## Mo3Rh2Co (space group P-6m2), at 8 GPa
PBEsol results
lowest optical phonon at the zone centre (negative if imaginary): 77.51 cm⁻¹

## Au3Pt (space group C2/m), +1.2% (001) biaxial strain
HISS+SOC results
volume: 16.8 Å³/atom

## VMo7 (space group P4/mmm)
PBEsol results
density of states within about 0.2 eV of the Fermi level: 0.577 states/eV per atom
shear modulus (Hill average): 122.0 GPa
Young's modulus (Hill average): 318.3 GPa
elastic constant C11: 424.6 GPa
elastic constant C12: 217.8 GPa
elastic constant C13: 169.0 GPa

## TaPt5 (space group C2/m), +3% biaxial strain in the (001) plane
PBEsol results
remark: without LO-TO splitting
top optical phonon: 182 cm-1

## Al2NbRh (space group P4/mmm)
HSE06 results
remark: doubtful: it includes the strain energy of another functional's geometry
energy of formation: -0.88 eV/atom

## PdB2O4 (space group C2/c)
HSE06 results
theoretical band gap: 1.63 eV

## TaNbCSe2 (space group P3m1)
HSE06+D3(BJ) results
volume: 16.1 Å³/atom

## In3AlPAs3 (space group Pmm2), at 2 GPa
HSE06 results
lowest optical phonon at the zone centre (negative if imaginary): 48.58 cm⁻¹

## RbPbBr3 (space group Pnma)
HSE06 results
theoretical band gap: 3.65 eV

## BaBiSbO6 (space group P312)
r2SCAN+D3(BJ)-ATM results
energy of formation: -1.81 eV/atom

## Ag2GeS4Sr (space group I222)
PBEsol results
remark: doubtful: the gap is so narrow that the bands may be inverted
hole mass (harmonic mean over directions): 0.373 m_e

## AgBr6Fr2Lu (space group Fm-3m)
r2SCAN+SOC results
volume: 35.3 Å³/atom

## In2GaAlSe4 (space group C2)
PBEsol results
bulk modulus: 25 GPa

## AsAuSb (space group P3m1)
HSE06 results
volume: 21.9 Å³/atom

## Mg3Al2Se6 (space group R3)
BLYP results
volume: 28.5 Å³/atom

## Al2Ga3Y (space group P-3m1)
LDA+SOC results
density of states within about 0.2 eV of the Fermi level: 0.215 states/eV per atom

## Be4CdTe5 (space group I-4m2)
TM results
volume: 24.2 Å³/atom

## HfVW (space group P3m1)
MACE-MPA-0 (machine-learned potential) results
shear modulus (Hill average): 38.21 GPa
Young's modulus (Hill average): 105.8 GPa
elastic constant C11: 190.5 GPa
elastic constant C12: 143.2 GPa
elastic constant C13: 123.7 GPa
elastic constant C33: 217.8 GPa

## L10 FeNi (space group P4/mmm), +0.5% (110) biaxial strain
HSE06 results
remark: doubtful: it relaxed to a cell whose proportions differ from the given one's by over 8%
density of states within about 0.2 eV of the Fermi level: 0.271 states/eV per atom
spin polarisation near the Fermi level: -21.51 %
largest spin moment on one atom: 3.424 μB
energy relative to the unstrained cell: 0.494 meV/atom
mean in-plane stress, positive in tension: 1.283 GPa
expt.: unstrained Fe0.5Ni0.5 (alloy, Fm-3m): ordered moment 2.54 μB (single crystal, for Fe, 300 K, disordered, neutron scattering)

## Al5Sn (space group Cmmm)
SG4 results
density of states within about 0.2 eV of the Fermi level: 0.422 states/eV per atom

## BaAuGaGe2 (space group I-4m2)
HSEsol results
theoretical band gap: 0.00 eV

## InS (space group R-3m), -3% (0001) biaxial strain, out-of-plane dimension fixed
LDA results
theoretical band gap: 1.11 eV
expt.: unstrained InS (β, orthorhombic, Pnnm): band gap 2.07 eV (indirect)

## Al3CuRu2W2 (space group P4mm)
PET-MAD-S 1.6 (machine-learned potential) results
remark: without LO-TO splitting
top optical phonon: 354 cm-1

## AlAsGa2P2 (space group I-4m2), -1.5% (001) biaxial strain
r2SCAN+D3(BJ) results
energy relative to the unstrained cell: 4.285 meV/atom
mean in-plane stress, positive in tension: -2.203 GPa